Calculated properties

We ran ωB97M-V//ωB97X-D3(BJ) on the reaction BBrI2(g) + e⁻ → BI2⁺(g) + Br(g) + 2e⁻ (remark: not checked against measurements) and found that its thermodynamic threshold energy at 0 K is 10.93 eV.